DFT results

| compound | case | theory | remark | quadrupole coupling constant C_Q of ¹¹⁵In [MHz] | asymmetry parameter of the nuclear quadrupole interaction |
|---|---|---|---|---|---|
| amorphous InGaZnO₄ with a low mass density of 5.24 g cm⁻³ | In atom (with a share of the trapped electrons; neighbours O at 2.11, 2.15, 2.29 and 2.42 Å; nearest metal Zn at 2.61 Å; 2.18 Å from the defect) at an O vacancy holding one H (charge -1; as H on metal; the missing O was bonded to 1 In, 1 Ga and 1 Zn; nearest metals Zn at 1.5 Å, Ga at 1.9 Å, In at 2.2 Å, Zn at 2.7 Å and In at 3.1 Å) | r2SCAN meta-GGA | such values missed their lab check, which had only other elements; a learned potential made the glass; metals trap two of the electrons, and in HSE06 such forms are almost never as stable as charge +1 | -396 | 0.30 |